DFT results

formula, symmetry, case, functional, remark, result
AuAl, P21/m, "rearranged defect that began as N on Au's site, begun on the 2e Au site whose nearest neighbor is Al at 2.59 Å, cell with β = 92°", RPBE, not checked against measurements; a lower pair with a displaced host atom isn't counted; a host atom left its site as it relaxed, "relative formation energy of N (most stable site = 0) under extreme Au-rich conditions, at which a native defect forms at no energy cost 0.08 eV; relative formation energy of N (most stable site = 0) under extreme Al-rich conditions, at which a native defect forms at no energy cost 0.08 eV; formation energy relative to the most stable N site, at the midpoint of the chemical potential range 0.08 eV"
Al₈Mo₃, C2/m, "defect pair of a missing Al atom and a N interstitial defect, Al vacancy at the 4i site, nearest neighbor Al at 2.68 Å, β = 101°", RPBE, not checked against measurements, "relative formation energy of N (most stable site = 0) under extreme Al-rich conditions, at which a native defect forms at no energy cost 2.06 eV; relative formation energy of N (most stable site = 0) under extreme Mo-rich conditions, at which a native defect forms at no energy cost 0.93 eV; formation energy relative to the most stable N site, at the midpoint of the chemical potential range 1.38 eV"